{"compound": "HfZrON₂", "space_group": "I4mm, tetragonal", "method": "r2SCAN", "powder d_eff [pm/V]": 2.61, "largest nonlinear optical coefficient d with fundamental and second harmonic polarised in the same direction [pm/V]": 2.87, "Miller's ratio [pm/V]": 0.037}
{"compound": "double perovskite Sr₂YOsO₆", "method": "r2SCAN", "max. phonon frequency [1/cm]": 784, "first moment of the normalized phonon density of states [1/cm]": 307, "Debye characteristic temperature from the first moment of the phonon spectrum [K]": 589, "maximum phonon gap width Δω_max [1/cm]": 113, "zero-point vibrational energy [meV/atom]": 57.1, "heat capacity per unit mass at constant volume and 298 K [J/g·K]": 0.367}
{"compound": "ordered GeTe₀.₈₇₅Se₀.₁₂₅", "space_group": "R3m, rhombohedral", "system": "free holes", "method": "HSE06 + spin-orbit coupling", "thermopower at room temperature for a doping level of 1e+18 cm⁻³ [μV/K]": 487, "thermopower at room temperature for a doping level of 1e+19 cm⁻³ [μV/K]": 292, "thermopower at room temperature for a doping level of 1e+20 cm⁻³ [μV/K]": 124, "thermopower at room temperature for a doping level of 1e+21 cm⁻³ [μV/K]": 28}
{"compound": "calcite-type VBO₃", "space_group": "R3̄c, rhombohedral", "system": "300 K", "method": "r²SCAN+U", "lattice contribution to the thermal conductivity [W m-1 K-1]": 32, "phonon thermal conductivity of the isotopically pure crystal [W m-1 K-1]": 32, "phonon thermal conductivity for a grain size of 100 nm [W m-1 K-1]": 21, "lattice thermal diffusivity α_L [mm²/s]": 11, "isochoric heat capacity per unit volume [MJ/(m³ K)]": 2.80, "heat-capacity-weighted anharmonic linewidth-to-frequency ratio in percent": 0.57}
{"compound": "tetragonal Lu₂Ge₂O₇", "method": "r2SCAN", "effective e_33 along the optimum direction [C m⁻²]": 0.00, "longitudinal piezoelectric d constant maximised over direction [pC/N]": 0.0, "maximum shear piezoelectric coefficient d [pC/N]": 2.1, "magnitude of the hydrostatic piezoelectric coefficient d_h [pC/N]": 0.0, "largest longitudinal piezoelectric voltage constant [mV m/N]": 0.0, "maximum k_t² [%]": 0.0}
{"compound": "Sc₂TiO₅", "space_group": "Cmc2₁, orthorhombic", "method": "r2SCAN", "constant-volume temperature coefficient of the bandgap at room temperature [meV/K]": -0.46, "electron-phonon zero-point renormalization of the band gap (fixed lattice) [meV]": -635, "vibrational correction to the static bandgap at room temperature without lattice expansion [meV]": -693}
{"compound": "In₂SnTe", "space_group": "I4̄2d, tetragonal", "system": "free holes", "method": "r²SCAN + spin-orbit coupling", "remark": "The undoped crystal's own electrons and holes change the coefficient by 10 μV/K or more up to 10¹⁹ per cm³ at 300 K, up to 10¹⁹ at 600 K and up to 10²⁰ at 900 K, and the second set's often at heavier doping and lower temperature too. Those values, of which some even have their sign reversed, hang on the gap, and on giving electrons and holes the same relaxation time. r2SCAN usually makes a gap too narrow. HSE06 gives these bands a gap of 0.19 eV", "thermopower at 900 K for a doping level of 1e+18 cm⁻³ [μV/K]": -65, "thermopower at 900 K for a doping level of 1e+19 cm⁻³ [μV/K]": 39, "thermopower at 900 K for a doping level of 1e+20 cm⁻³ [μV/K]": 214, "thermopower at 900 K for a doping level of 1e+21 cm⁻³ [μV/K]": 96}
{"compound": "NaNdO₂", "space_group": "I4₁/amd, tetragonal", "system": "300 K", "method": "r2SCAN", "median mean free path Λ of thermal energy carriers [nm]": 40, "median group velocity of heat-carrying phonons [km s⁻¹]": 2.8, "median phonon lifetime (heat-carrying modes) [ps]": 12}
{"compound": "CaZnGeO4", "space_group": "Cmcm", "method": "r2SCAN", "remark": "without LO-TO splitting", "maximum zone-center phonon frequency (no LO-TO splitting) [1/cm]": 774}
{"compound": "BaIrF₆", "space_group": "R3̄, rhombohedral", "method": "r2SCAN", "average on-site force constant of Ba [N/m]": 78, "average on-site force constant of Ir [N/m]": 813, "average on-site force constant of F [N/m]": 142}
{"compound": "La₂RhIrB₂N₂", "space_group": "P4̄m2, tetragonal", "method": "PBEsol + spin-orbit coupling", "ħω_ph at 50% of cumulative ρ(77 K) [meV]": 15}
{"compound": "KBi₂CuS₄", "space_group": "Cmc2₁, orthorhombic", "method": "r2SCAN", "n (E ∥ a)": 3.325, "n_b": 2.947, "refractive index for light polarized along the c axis": 3.159}
{"compound": "La₂NHTe", "space_group": "I4̄m2, tetragonal", "system": "300 K", "method": "r2SCAN", "median mean free path Λ of thermal energy carriers [nm]": 25, "median group velocity of heat-carrying phonons [km s⁻¹]": 2.1, "median phonon lifetime (heat-carrying modes) [ps]": 12}
{"compound": "Ba₂YInO₅", "space_group": "Cmc2₁, orthorhombic", "system": "CB electrons", "method": "r²SCAN + spin-orbit coupling", "thermopower at 600 K for a doping level of 1e+18 cm⁻³ [μV/K]": -473, "thermopower at 600 K for a doping level of 1e+19 cm⁻³ [μV/K]": -279, "thermopower at 600 K for a doping level of 1e+20 cm⁻³ [μV/K]": -112}
{"compound": "CsGa₃S₅", "space_group": "P2₁/c, monoclinic", "method": "r²SCAN+rVV10", "root-mean-square displacement of cesium atoms along a at 298 K [angstrom]": 0.145, "b-axis RMS displacement of Cs at 298 K [angstrom]": 0.166, "298 K rms displacement ⟨u_c²⟩^(1/2) of cesium atoms [angstrom]": 0.166, "root-mean-square displacement of gallium atoms along a at 298 K [angstrom]": 0.113, "b-axis RMS displacement of Ga at 298 K [angstrom]": 0.107, "298 K rms displacement ⟨u_c²⟩^(1/2) of gallium atoms [angstrom]": 0.109}
{"compound": "FeF₃", "space_group": "Fd3̄m, cubic", "method": "r²SCAN+U", "remark": "without LO-TO splitting", "maximum zone-center phonon frequency (no LO-TO splitting) [1/cm]": 600}
{"compound": "PO₂F", "space_group": "P2₁2₁2₁, orthorhombic", "method": "r²SCAN and r²SCAN+rVV10", "remark": "signs depend on the cell's orientation", "electronic term of the EO tensor element r41 [pm/V]": 0.05, "electronic term of the EO tensor element r63 [pm/V]": 0.05, "electronic term of the EO tensor element r52 [pm/V]": 0.05}
{"compound": "KPO2NH", "space_group": "R-3", "method": "r2SCAN", "√⟨u²⟩ per Cartesian component for K at 298 K [angstrom]": 0.130, "√⟨u²⟩ per Cartesian component for P at 298 K [angstrom]": 0.096, "√⟨u²⟩ per Cartesian component for O at 298 K [angstrom]": 0.126, "√⟨u²⟩ per Cartesian component for N at 298 K [angstrom]": 0.102, "√⟨u²⟩ per Cartesian component for H at 298 K [angstrom]": 0.152}
{"compound": "PbBi₂Ta₂O₉", "space_group": "Cmcm, orthorhombic", "method": "r2SCAN", "remark": "has imaginary modes; without LO-TO splitting", "maximum zone-center phonon frequency (no LO-TO splitting) [1/cm]": 920}
{"compound": "Fe₅Co₃", "space_group": "P4/mmm, tetragonal", "method": "PBEsol", "300 K current-weighted mean free path of conduction electrons [nm]": 59, "net majority-spin polarisation of the electric current [%]": 91}
{"compound": "MnCrVS₄", "space_group": "Cm, monoclinic", "system": "300 K", "method": "r2SCAN", "median mean free path Λ of thermal energy carriers [nm]": 23, "median group velocity of heat-carrying phonons [km s⁻¹]": 3.2, "median phonon lifetime (heat-carrying modes) [ps]": 6.3}
{"compound": "Sc₂ZrN₃", "space_group": "Immm, orthorhombic", "method": "r2SCAN", "ħω_ph at 50% of cumulative ρ(77 K) [meV]": 24}
{"compound": "ScAlSe3", "space_group": "Pnma", "system": "at 600 K", "method": "r²SCAN+rVV10", "κ-weighted median phonon group velocity for transport along the most conductive direction [km s⁻¹]": 1.8, "median lifetime of heat-carrying phonons along the direction of highest thermal conductivity [ps]": 9.6}
{"compound": "Al₃RhS₆", "space_group": "R3̄, rhombohedral", "method": "HSE06", "high-frequency relative permittivity": 8.37, "real part of the refractive index": 2.89, "Δn": 0.357, "reflectance R (hν < E_g)": 0.236, "electronic polarizability α_e [Å³ per formula unit]": 29.7}